(0001)-oriented wurtzite Al<sub>0.67</sub>Sc<sub>0.33</sub>N between short-circuited titanium-terminated TiN(111) electrodes (8 cation planes thick, ordered alloy with zigzag chains of the rarer cation, rock-salt TiN strained to fit the film, single domain, with Mg in place of all the outermost cations at its top interface, polarized away from the top interface) was studied in RPBE on r2SCAN+rVV10 geometries (remark: not checked against measurements; the electrode is strained by up to 5.6%), where its out-of-plane internal field E<sub>int</sub> in the film (positive if parallel to the polarization) equals 0.7 MV/cm.
a free-standing (0001) film of 6 cation layers cut from hexagonal (P-3m1) La<sub>2</sub>O<sub>3</sub> (indexed on a 3.9 × 3.9 × 6.1 Å cell, 2×2 cell, bare, doped with 1 Sc for La per 53 Å² cell, dopants in the outermost cation layer) was studied in r2SCAN on r2SCAN+rVV10 geometries (remark: not checked against measurements; includes a lasting rearrangement of the host), where its solution energy (taking up bixbyite Sc2O3 and giving off hexagonal La2O3) equals 1.103 eV per Sc and its doping-induced change in the vacuum level difference (dopant-side surface minus opposite surface) equals -1.62 eV.
Ga on Al's site next to a vacancy of Al in alpha-Al2O3 in R-3c (charge 0, spin 3/2, about C1 symmetry, nucleus: O with 2 Al at 1.87 to 1.93 Å and 1 Ga at 2.03 Å, with the most spin) was studied in HSE (remark: a state with opposed spins is lower; the ground state is unsure), where its p-orbital spin population in the atom's PAW sphere equals 0.642 electrons.
Within r2SCAN+rVV10, a bilayer of α-In2Se3-type Al2Te3 (fourfold side down) on α-In2Se3-type Al2Te3 (fourfold side up) with its upper layer shifted 5/6 of the cell's long diagonal from AcBbA AcCbA stacking (sites lettered from the bottom, anions in capitals, AcBbA BaAcB is at 1/3) (remark: not checked against measurements) is found to have an energy relative to AcBbA BaAcB stacking of 45.96 meV per unit cell and a vertical separation between the closest atomic planes of neighboring layers of 3.942 Å.
An O atom (neighbours Zn at 1.93 Å (which has 4 O), Zn at 2.03 Å (4 O), Zn at 2.11 Å (4 O), In at 2.15 Å (5 O); 2.37 Å from the defect) at an O vacancy with one H 3.5 Å away (charge -1; as H on metal; the missing O was bonded to 1 In and 3 Zn; the metals nearest to the vacant site are Zn at 1.5 Å, Zn at 2.0 Å, Zn at 2.1 Å, In at 2.1 Å and In at 3.5 Å) in a-InZnO (In:Zn = 1:3) was studied in HSE06 on r2SCAN geometries (remark: such values missed their lab check; a learned potential made the glass; it may ionize in a larger cell; metals trap two of the electrons, and in HSE06 such forms are almost never as stable as charge +1; the sign means little, as η is near 1), where its ¹⁷O quadrupole coupling constant (C_Q) equals -2.82 MHz and its electric field gradient asymmetry parameter equals 0.98.
rock salt-type Al<sub>0.75</sub>Sc<sub>0.25</sub>N:Ca,Si (4.17% Ca, 4.17% Si, relative to all cations) (stress-free, one quasi-random Al32Sc12Si2Ca2N48 cell) was studied in DFT-LDA (remark: the same calculation in r2SCAN+rVV10 missed its lab check), where its ΔE relative to wurtzite equals 94.0 meV per formula unit.
A surface Zn atom (bonded to 2 O, and to 2 Cl of the adsorbate; 1.3 Å above the adsorbate-free surface's top heavy atom) beside the adsorbed product of the step TiCl3* → TiCl2* + Cl* (earlier: TiCl4 dissociates at its bond to Cl) on bare wurtzite ZnO(10-10) (coverage 0.75 per nm²) was studied in r2SCAN+rVV10 (remark: the product may have lower forms), where its smallest bond length d(Zn–O) equals 2.02 Å, its longest Zn–O bond length equals 2.06 Å, its closest Zn–Cl contact distance to the adsorbate equals 2.25 Å and its longest Zn–Cl bond length to the adsorbate equals 2.29 Å.
Within HSE, interstitial hydrogen near the interface of SiO<sub>2</sub> with Si<sub>0.75</sub>Ge<sub>0.25</sub>(110) pseudomorphically strained to Si (9.4 Å into the Si0.75Ge0.25 from interface 2, bonded to 1 Ge + 1 Si at charge +1, bonded to 1 Si at charge -1, Fermi level at the VBM of Si0.75Ge0.25, against H2 molecules) (remark: one site in one model; includes a wider rearrangement of the stack; not checked against measurements) is found to have a formation energy for a defect charge of +1 of 1.11 eV and a formation energy for a defect charge of 0 of 1.82 eV.